First-principles data

[HSE06@PBE] Mo4S7Se (Pm, No. 6), -3% biaxial strain in the (001) plane: calculated electronic band gap = 1.3 eV